| formula | space group | case | method | result |
|---|---|---|---|---|
| MnTlAs | P4/nmm | double counting: fixed, kelvin: 600 | PBEsol+DMFT at 600 K with a fixed double counting, paramagnetic | PM-state E$_{gap}$ (DMFT) 0.0 eV; DMFT long-time local moment along one axis in the paramagnetic state, maximum over sites 3.6 μB; highest DMFT-calculated instantaneous local moment along the quantization axis 3.72 μB |
| CuF$_3$ | R$\bar{3}$c | double counting: following, kelvin: 600 | PBEsol+DMFT at 600 K, paramagnetic | PM-state E$_{gap}$ (DMFT) 3.9 eV; DMFT long-time local moment along one axis in the paramagnetic state, maximum over sites 1.8 μB; highest DMFT-calculated instantaneous local moment along the quantization axis 1.82 μB |
| Zr$_4$CoNi$_5$Sn$_4$ | P$\bar{4}$2m | double counting: fixed, kelvin: 600 | PBEsol+DMFT at 600 K with a fixed double counting, paramagnetic | PM-state E$_{gap}$ (DMFT) 0.0 eV; mass enhancement m*/m from DFT+DMFT 2.5; Sommerfeld coefficient γ per formula unit from DMFT 45.6 mJ/(mol K²); DMFT long-time local moment along one axis in the paramagnetic state, maximum over sites 1.1 μB; highest DMFT-calculated instantaneous local moment along the quantization axis 1.60 μB |
| TiOF | P4/mmm | double counting: following, kelvin: 600 | PBEsol+DMFT at 600 K, paramagnetic | PM-state E$_{gap}$ (DMFT) 0.0 eV; mass enhancement m*/m from DFT+DMFT 1.6; Sommerfeld coefficient γ per formula unit from DMFT 6.6 mJ/(mol K²); DMFT long-time local moment along one axis in the paramagnetic state, maximum over sites 0.3 μB; highest DMFT-calculated instantaneous local moment along the quantization axis 1.30 μB |
| Mn(OH)$_3$ | Cc | double counting: following, kelvin: 600 | PBEsol+DMFT at 600 K, paramagnetic | PM-state E$_{gap}$ (DMFT) 1.6 eV; DMFT long-time local moment along one axis in the paramagnetic state, maximum over sites 3.9 μB; highest DMFT-calculated instantaneous local moment along the quantization axis 4.00 μB |
| CuCo$_3$S$_4$ | I$\bar{4}$2m | double counting: fixed, kelvin: 600 | PBEsol+DMFT at 600 K with a fixed double counting, paramagnetic | PM-state E$_{gap}$ (DMFT) 0.0 eV; mass enhancement m*/m from DFT+DMFT 3.4; Sommerfeld coefficient γ per formula unit from DMFT 81.0 mJ/(mol K²); DMFT long-time local moment along one axis in the paramagnetic state, maximum over sites 1.5 μB; highest DMFT-calculated instantaneous local moment along the quantization axis 1.97 μB |
| Co$_5$N | I4/m | double counting: fixed, kelvin: 600 | PBEsol+DMFT at 600 K with a fixed double counting, paramagnetic | PM-state E$_{gap}$ (DMFT) 0.0 eV; mass enhancement m*/m from DFT+DMFT 2.0; Sommerfeld coefficient γ per formula unit from DMFT 62.6 mJ/(mol K²); DMFT long-time local moment along one axis in the paramagnetic state, maximum over sites 0.7 μB; highest DMFT-calculated instantaneous local moment along the quantization axis 1.62 μB |
| MnTe$_2$ | P$\bar{3}$m1 | double counting: fixed, kelvin: 600 | PBEsol+DMFT at 600 K with a fixed double counting, paramagnetic | PM-state E$_{gap}$ (DMFT) 0.0 eV; DMFT long-time local moment along one axis in the paramagnetic state, maximum over sites 3.3 μB; highest DMFT-calculated instantaneous local moment along the quantization axis 3.51 μB |